Calculated properties

Q: What does RPBE ΔSCF on r²SCAN+rVV10 geometries give for a C atom (in C4F4; bonded to 2 F and C, and to Al of the surface) of reacted hexafluorobutadiene (split into 2 × F (on Al) and C4F4 (on Al)) on adsorbate-free Al (111) facet (θ = 0.91 nm⁻²) (remark: not checked against measurements; other products may be lower)?
A: The C 1s CLS (reference: C bonded to 2 F and C in C₄F₆ gas, adsorbate-free surface WF added) is -4.66 eV.

Q: What does PBEsol ΔSCF on r²SCAN+rVV10 geometries give for a C atom (bonded to H and 2 C; one of 5 alike) of intact adsorbed aniline on clean a-InGaZnO₄ slab (θ = 0.86 nm⁻²) (remark: not checked against measurements; one small patch, and a learned potential made the glass)?
A: The ΔEB C 1s vs. gas-phase aniline C bonded to H and 2 C, mean over 5 such atoms is 0.80 eV.

Task: estimate the PBEsol ΔSCF on r²SCAN+rVV10 geometries result for a C atom (in C5H7O2; bonded to O and 2 C; one of 2 alike) of reacted acetylacetone (enol) (split into C5H7O2 (on Hf) and H (on O)) on HfO₂(001) (monoclinic, clean surface) (θ = 0.95 nm⁻²) (remark: not checked against measurements; the surface is metastable, as it has a lower form; other products may be lower; less sure, as electrons probably drifted into a level that the hole pulls down).
Answer: core-level C 1s binding-energy shift relative to C bonded to O and 2 C in gaseous Hacac, C-O 1.25 Å, C-C 1.43 to 1.50 Å 0.19 eV

Q: What does r²SCAN ΔSCF on r²SCAN+rVV10 geometries give for a C atom (bonded to 3 H and C; one of 4 alike) of intact adsorbed Si(OEt)4 on clean (100)-oriented TiN surface (θ = 0.86 nm⁻²) (remark: not checked against measurements; the hole is probably overscreened in this small cell)?
A: The core-level C 1s binding-energy shift (relative to C bonded to 3 H and C in gaseous Si(OEt)4, after adding the adsorbate-free surface's work function) is -1.48 eV and the final-state (screening) part of the C 1s shift (relative to C bonded to 3 H and C in gaseous Si(OEt)4, after adding the adsorbate-free surface's work function) is -1.92 eV.

Q: What does PBEsol ΔSCF on r²SCAN+rVV10 geometries give for a C atom (bonded to H, N and C; C-N 1.35 Å, C-C 1.38 Å) of intact adsorbed pyridine on AlN(0001), with three F for every four top Al atoms (coverage 1.00 per nm²) (remark: not checked against measurements; the slab has an unscreened polarization field; a bond of the surface opens)?
A: The CLS of C 1s relative to C bonded to H, N and C in gaseous pyridine (C5H5N) is 0.12 eV.

Task: estimate the HSE06 ΔSCF on r²SCAN+rVV10 geometries result for a C atom (bonded to O and 2 C, and to As of the surface) of intact adsorbed hexafluoroacetylacetone (enol) on clean (110)-oriented GaAs surface (θ = 0.74 nm⁻²) (remark: not checked against measurements).
Answer: BE(C 1s) minus that of C bonded to O and 2 C in H(hfac) gas with non-H neighbors at 1.31, 1.36 and 1.52 Å -2.81 eV

Q: What does PBEsol ΔSCF on r²SCAN+rVV10 geometries give for a C atom (in CH3O; bonded to 3 H and O) of reacted MeOH (split into CH3O (on Ti) and H (on Ti)) on adsorbate-free Ti (0001) facet (θ = 0.84 nm⁻²) (remark: not checked against measurements; other products may be lower)?
A: The core-level C 1s binding-energy shift (relative to C bonded to 3 H and O in gaseous MeOH, after adding the adsorbate-free surface's work function) is -1.65 eV.

Q: What does HSE06 ΔSCF on r²SCAN+rVV10 geometries give for a C atom (bonded to 3 H and Al; one of 2 alike) of intact adsorbed AlHMe2 on dimerized Si(100) (2×1) with a monolayer of Cl, one on each dimer atom (θ = 0.85 nm⁻²) (remark: not checked against measurements; at best metastable, as a reacted form is lower)?
A: The core-level C 1s binding-energy shift (relative to C bonded to 3 H and Al in gaseous AlHMe2) is -1.53 eV.